Computed values

Formula	Space group	System	Theory	Remark	Result	observed
Cs2YAsSe	P-6m2	-	SevenNet-l3i5+D3(BJ) (machine-learned potential)	-	V/N 44.0 A^3/atom	-
antimony sulfobromide (SbSBr)	Pnma	(010) biaxial strain, ε = +2%	r2SCAN+D3(BJ)	-	calculated smallest direct gap 2.115 eV	unstrained SbSBr (Pnma): band gap 2.2 eV (single crystal, photoconductivity spectrum)
BaSnS2	P2_1/c	uniaxial [010] strain of +2%, laterally clamped	r²SCAN	-	mh* (harmonic average over directions) 0.500 m0; strain energy Es 1.578 meV/atom; σ (uniaxial, tension positive) 0.819 GPa	-
Ga3ScAl2N6	P31m	(0001) biaxial strain, ε = +1%	PBEsol	-	lattice strain Δd/d0 of the (0001) planes -0.769 %	-
PbCaZr2O6	P4/mmm	-	LAK	-	formation energy per atom -3.13 eV/atom	-
ZrTiSi2	Pmn21	+1% biaxial strain in the (001) plane	PBEsol	-	V/N 16.2 A^3/atom	-
VZrC2	P4/mmm	same cell size and shape as HfZrC2	r²SCAN	-	average DOS within approximately ±0.2 eV of the Fermi level 0.498 states/eV per atom; average Fermi velocity 3.463 10⁵ m/s; near-EF spin polarization 63.78 %; highest spin moment of any atom 0.993 μ_B	-
Ba2RuTaO6	P4/mmm	-	PBEsol	-	V/N 13.2 A^3/atom	-
MoZn7	Fm-3m	-	PBE	-	V/N 14.2 A^3/atom	-
Ni4GeSi	Pmn21	-	PBEsol	-	V/N 11.0 A^3/atom	-
KTaO3	Pm-3m	+2.4% biaxial strain in the (111) plane, other dimensions held	PBE	-	lowest zone-center optical phonon frequency (negative if imaginary) -202.5 cm^-1	-
Bi2AsPO8	C2	-	r²SCAN	doubtful: it includes the strain energy of another functional's geometry	formation energy per atom -1.73 eV/atom	-